Computed values

Task: estimate the r²SCAN on HSE06 geometries result for a Na-for-In substitution (Na_In) in cubic indium oxide (charge -1, spin 1/2, on the In site with 6 O at a mean 2.18 Å, about C1 symmetry, nucleus: In with 6 O at 2.13 to 2.25 Å, 2.22 Å from the atom with the most spin) (remark: this charge is never the stable one).
Answer: e²Qq/h of ¹¹⁵In 167 MHz and local spin population from Voronoi analysis -0.007 electrons